compound  system  functional  remark  result
wurtzite GaN alloyed with B at 20.8% of the cation sites  unstressed, disorder represented by a single Ga38B10N48 quasirandom cell  HSE06  the same calculation in r2SCAN+rVV10 missed its lab check  optical dielectric constant normal to the c-axis 5.08; electronic dielectric constant along [0001] 5.28
gaseous AlHMeCl  name: chlorohydrido(methyl)aluminium  ωB97M-V without VV10//ωB97X-D3(BJ)  -  μ_tot 1.83 D
Si(100)-(2×1) surface with every surface dimer terminated by one H per atom  etch step (*Ge)2(*SiH)SiF + HF(g) → (*Ge)(*SiH)SiF2 + *GeH (HF breaking the Si-Ge back bond; Ge in place of two of the site's Si neighbours), simulation cell with a 1.18 nm² cross-section parallel to the surface  transition-state theory on ωB97M-V//r²SCAN+rVV10  r2SCAN+rVV10 missed its lab check on barriers  log10 of the rate per vacant site in s⁻¹ for barrier crossing from the gas phase, 1 Torr and 25 °C -18.1; log10 of the rate per vacant site in s⁻¹ for barrier crossing from the gas phase, 1 Torr and 250 °C -9.1; log10 of the rate per vacant site in s⁻¹ for barrier crossing from the gas phase, 1 Torr and 600 °C -4.2; log10 k (k in s⁻¹) at 25 °C, starting from the adsorbed state -14.1; log10 k (k in s⁻¹) at 250 °C, starting from the adsorbed state -2.8; log10 k (k in s⁻¹) at 600 °C, starting from the adsorbed state 3.2
amorphous SiO2 (densified)  one Ne atom, bottleneck of one cell, ring = 10 Si + 10 O, d(bottleneck center–nearest atom) = 1.84 Å in the unperturbed host, guest–host d_min = 2.28 Å for Ne···O  r²SCAN on r²SCAN+rVV10 geometries  not checked against measurements; the glass is a bond-switching model  Ea for permeation (highest transition state on the easiest route through the glass vs. the free gas) 0.89 eV; energy barrier for diffusion along the easiest path through the glass (highest point minus lowest-energy site) 0.92 eV
acetic acid adsorbed on hydroxylated monoclinic HfO2(-111), with 2.3 terminal OH and 2.3 bridging OH per nm²  adsorbed as the whole molecule, 0.76 per square nanometre  r²SCAN+rVV10  not checked against measurements; at best metastable, as a reacted form is lower in r2SCAN+rVV10  adsorption energy E_ads (negative = exothermic) -1.68 eV
reaction 55 TiAl(s) + Ti(N(CH3)2)3Cp(g) → 55/2 TiAl2(s) + 3 Ti2N(s) + 23/2 TiH2(s) + 11 TiC(s)  -  rev-vdW-DF2  this method missed its lab check, putting depositions too far uphill  reaction energy from total electronic energies -38.17 eV; ΔG_rxn (200 °C, each gas at 1 bar) -36.64 eV; ΔG_rxn (300 °C, each gas at 1 bar) -35.91 eV; ΔG_rxn (400 °C, each gas at 1 bar) -35.22 eV
gas-phase electron–AuBr2 collision process yielding the AuBr⁺ fragment ion, a neutral Br atom and 2 free electrons  -  PBE0-D3(BJ)//ωB97X-D3(BJ)  not checked against measurements  0 K thermochemical threshold energy 12.08 eV
amorphous In-Ga-Zn-O (In:Ga:Zn = 1:3:2)  O vacancy holding one H (charge 0; as H on metal; the missing O was bonded to 2 Ga and 1 Zn; nearest metals Ga at 1.7 Å, Zn at 2.0 Å, Ga at 2.8 Å, Ga at 3.3 Å and Ga at 3.3 Å)  LAK on r²SCAN geometries  not checked against measurements; a learned potential made the glass; it may ionize in a larger cell; this form is never the stable one in HSE06  standard deviation of the complete electron paramagnetic resonance line shape from hyperfine coupling to indium, gallium and hydrogen nuclei 82.6 mT; standard deviation of the full EPR spectrum due to In, Ga and H hyperfine splittings excluding the largest-contributing nucleus 19.8 mT; normalized participation ratio of the spin density (~170-atom cell) 0.037
H_i in a-InGaZnO4 (quench rate 270 K/ps)  q = +1, H attached to an O that binds Zn at 2.11 Å, In at 2.20 Å and In at 2.24 Å, with the second-nearest O 2.59 Å from H  r2SCAN  a learned potential made the glass; this method's wavenumbers just missed their lab check  O-H stretching vibration wavenumber without anharmonic correction 3766 1/cm; bond length d(O-H) 0.965 Å; Bader charge on H 0.59 e
NiAl (110) surface, bare before adsorption, with 13.0 × 10¹⁴ F atoms/cm² adsorbed  simulation cell with a 0.92 nm² cross-section parallel to the surface  r²SCAN+rVV10  a rebuilt layer, which a real surface needn't reach; this method missed its lab check on level shifts  vacuum level relative to the Fermi level 4.49 eV; ΔWF vs. unmodified surface -0.39 eV
product complex of the gas-phase reaction Ru(C2H5)Cp(CO)2 + Si(O)(OSiH3)3 → Ru(C2H4)Cp(CO)2 + Si(OH)(OSiH3)3  doublet; second reactant: a molecular model of a non-bridging oxygen, which is an Si-O radical; surface modeled: silica  PBE0-D3(BJ)//ωB97X-D3(BJ)  not checked against measurements  H − H(separated reactants) at 298 K -159.0 kJ/mol
MnP-type nickel monosilicide  substitutional S on the Si site (S_Si)  RPBE  not checked against measurements  trace of the relaxation volume tensor 2.1 Å3; rate of change of formation energy with (001) in-plane biaxial tensile strain -32 meV/%; slope of defect formation energy vs. axial tensile strain, uniaxial stress in the [100] direction 1 meV/%
ZrSi2(021) slab with one Ta atom substituted at the Zr site 4.6 Å below its Si-terminated surface  axes c < a < b  RPBE on rescaled rev-vdW-DF2 geometries  the same calculation in rev-vdW-DF2 missed its lab check on pure metals  substitutional energy of Ta at the Zr site (μ_Ta and μ_Zr from the pure solids) 1.01 eV
oxygen interstitial defect in amorphous In-Ga-Zn oxide of metal composition In:Ga:Zn = 1:1:4  at a site where it rests at charge 0 as a peroxide ion, with O bonded to Zn at 2.02 Å, Zn at 2.06 Å, In at 2.62 Å, and O bonded to Zn at 2.03 Å, Zn at 2.05 Å, Zn at 2.10 Å, Fermi level at the conduction band minimum, against ½O2  HSE06  a learned potential made the glass; not checked against measurements, and a related check on crystals missed; one site in one model  ΔEf (charge 0) 0.76 eV; ΔEf (charge -2) -0.64 eV
O vacancy holding one H in amorphous In-Ga oxide (In:Ga = 1:5)  Ga–H–Ga bridge in charge state -1, bonds of 1.71 and 1.74 Å, min. H···O separation 2.27 Å  r2SCAN  a learned potential made the glass; this method's wavenumbers just missed their lab check  highest hydrogen mode frequency, harmonic 1501 1/cm; Bader charge on H -0.49 e
indium zinc oxide (amorphous, 1 In per 1 Zn)  O atom (bonded to 4 In; 2.52 Å from the defect) at an O vacancy (charge +2; the missing O was bonded to 4 In; nearest metals In at 2.3 Å, In at 2.3 Å, In at 2.3 Å, In at 2.5 Å and In at 3.3 Å)  r2SCAN  such values missed their lab check; a learned potential made the glass; the structure isn't a minimum in HSE06; includes a lasting rearrangement of the glass  ¹⁷O QCC (C_Q) 2.15 MHz; EFG tensor asymmetry 0.74
wurtzite AlN alloyed with Sc at 27.1% of the cation sites  (0001) thin film under -1% biaxial strain, one quasirandom Al35Sc13N48 supercell, monodomain state  r²SCAN+rVV10  not checked against measurements  elastic stiffness coefficient c11 (Voigt notation) 338 GPa; elastic stiffness coefficient c12 (Voigt notation) 157 GPa; elastic stiffness coefficient c13 (Voigt notation) 133 GPa; elastic stiffness coefficient c33 (Voigt notation) 269 GPa; elastic stiffness coefficient c44 (Voigt notation) 97 GPa
the gas-phase dissociative ionization e⁻ + InOF → InF⁺ + O + 2 e⁻  -  B2GP-PLYP-D3(BJ)//ωB97X-D3(BJ)  not checked against measurements  0 K thermochemical threshold energy 12.04 eV
hydroxylated hexagonal La2O3(0001), with 10.0 OH per nm²  O atom (in ClMoO2; bonded to Mo) of the adsorbed product of the step O-H* + MoO2Cl2 → O-MoO2Cl* + HCl, coverage 0.83 per nm²  PBEsol ΔSCF on r²SCAN+rVV10 geometries  its lab check passed, but had no case like this; one of several forms of this termination; the surface is metastable, as it has a lower form; the product may have lower forms; a little less sure, as it converged slowly  O 1s core-level binding energy (CLBE, from the surface's pre-adsorption vacuum level, aligned to one measured peak) 534.59 eV
gaseous NiCp2  name: bis(cyclopentadienyl)nickel  ωB97M-V//ωB97X-D3(BJ)  a structure keeps a stray imaginary mode  cation relaxation energy (E_relaxed − E_neutral geometry) -0.35 eV
clean In2O3(111) slab with the bixbyite structure  reaction InCl3(CH3CN)* + CH3CN(g) → InCl3(CH3CN)2* at a top In atom (originally bonded to 5 O), simulation cell with a 1.78 nm² cross-section parallel to the surface  ωB97M-V//r²SCAN+rVV10  not checked against measurements; a state may be metastable  ΔE_uptake of the ligand -0.98 eV
charge-compensated La/Ti co-doped polar orthorhombic Hf0.5Zr0.5O2 (Pca2_1) with La on 6.25% and Ti on 3.12% of cation sites and vacancies on 1.56% of O sites  zero stress, single Zr15Hf14La2TiO63 SQS, homogeneous polarization switching via the tetragonal phase  PBEsol  the same calculation in r2SCAN+rVV10 missed its lab check; real films switch at far lower fields  Ec,int from the path's maximum slope, forward direction 10.8 MV/cm; intrinsic coercive field for backward switching, from the steepest slope of the energy path 6.4 MV/cm
H-terminated GaN(0001) apart from the reaction site  reaction SiH2(g) + NH2* → NH(SiH3)* (insertion in a surface bond) at a surface Ga atom, H coverage of 3/4 monolayer, adjacent Ga-H group, surface supercell of 1.05 nm²  rev-vdW-DF2//r²SCAN+rVV10  not checked against measurements; a structure isn't fully relaxed; the surface rearranged as it relaxed  E_ads of the unreacted molecule (negative = bound) -3.68 eV; reaction energy ΔE, separated reactants → product -3.03 eV
reaction Cu(dmap)2* → Cu(CH3N(CH3)CH2CH(CH2)O)(dmap)* + H* on Al-terminated θ-CuAl2(001) precovered with 3.8 CH3 per nm²  1.83 nm² cell, dmap: 1-dimethylamino-2-propoxide  r²SCAN+rVV10//rev-vdW-DF2  the same calculation in rev-vdW-DF2 missed its lab check on clean surfaces' barriers; the surface itself rearranges; the layer rearranges into a higher form than its reference, and a lower one may exist; the search may have missed a lower arrangement of the layer  energy barrier for the surface reaction from the adsorbed initial state 1.52 eV; TS energy vs. gas-phase reactant -3.36 eV
HfO2(-111) (monoclinic, fluorinated surface, 18.3 F/nm²)  reaction Hf(C2H5)2* + F* + C2H6(g) → Hf(C2H5)3* + HF(g) at a top Hf atom (originally bonded to already come out onto the surface, 6.3 Å from its site, and has 6 F), 1.31 nm² cell of a rebuilt version of the surface  ωB97M-V//r²SCAN+rVV10  not checked against measurements; the surface has many rebuilt forms, and lower ones may exist; the surface is metastable, as it has a lower form  ΔE_uptake of the ligand 2.55 eV
gas-phase addition reaction of VOCl3 with H2 giving VH(OH)Cl3  -  ωB97X-D3(BJ)  -  298 K reaction entropy at 1 bar -102.3 J/(mol K); ΔZPVE from reactants to products 19.3 kJ/mol
gaseous HiPr-fmd⁺  doublet, cation of: N,N'-diisopropylformamidine  ωB97X-D3(BJ)  -  zero point energy (ZPE) 6.207 eV
gas-phase dissociative electron attachment e⁻ + Ir(C5Me5)(CO) → Ir(C5Me5)⁻ + CO  -  ωB97M-V//ωB97X-D3(BJ)  not checked against measurements; far from the other functionals; a ground state's spin is unsure  0 K thermochemical threshold energy 1.89 eV
COOH(a) → COH(a) + O(a) on the Ir(211) facet  -  harmonic transition-state theory on rev-vdW-DF2  this method missed its lab check on barriers  log10 of the forward rate constant in s⁻¹ at 200 °C -2.6; log10 of the forward rate constant in s⁻¹ at 300 °C 0.1; log10 of the forward rate constant in s⁻¹ at 400 °C 1.9; log10 of the reverse rate constant in s⁻¹ at 300 °C, per site at unit coverages -1.6
AlBr2(a) → AlBr(a) + Br(a) on the W(110) facet  -  RPBE//rev-vdW-DF2  this method puts whole depositions too far uphill; a bond is so stretched that an adsorbate may be little more than its pieces  reaction energy with each species adsorbed separately -0.43 eV
monoclinic P21/c ZrO2 with 6.25% cation-site Y doping and 1.56% of O sites vacant for charge compensation  lattice-matched to the polar phase's (111) plane under +2% biaxial strain, own minimum-energy orientation, cation disorder from a single Zr30Y2O63 SQS  PBEsol  not checked against measurements  pseudocubic short-axis length 4.989 Å; intermediate pseudocubic lattice parameter 5.141 Å; longest cell edge in the pseudocubic setting 5.337 Å
O vacancy at the 180° domain wall on (010) in polar orthorhombic (Pca2₁) Hf0.5Zr0.5O2  wall: locally Pbca with tetragonal pattern reversed and polar layers in register, cation order: alternating planes along c, charge: 0, defect position: (0.25, 0.25, 0.25) in nonpolar parent cell, site: O (CN 4), wall area per defect: 53 Å², wall motion: O crosses cation plane  PBEsol on r²SCAN+rVV10 geometries  not checked against measurements  energy barrier for the domain wall to step through the defect in the easier direction 0.766 eV; Ea for the wall step through the defect, harder direction 0.770 eV; ΔE_barrier for the DW to pass the defect, overall, easier direction 0.766 eV; overall barrier to wall passage through the defect, higher-barrier direction 0.770 eV; intrinsic domain-wall motion barrier (no defect) for the same wall area 0.729 eV